Calculated properties

Formula & Symmetry & Theory & Formation energy [eV/atom] \\
\hline
SbTeO$_{5}$F & Imma & r2SCAN meta-GGA & -1.28 \\
CeNi$_{4}$B & P6/mmm & r2SCAN meta-GGA & -0.42 \\
barium gallate (BaGa$_{2}$O$_{4}$) & P6$_{3}$22 & r2SCAN meta-GGA & -2.42 \\
La$_{3}$SbO$_{3}$ & C2/m & r2SCAN+rVV10 & -3.12 \\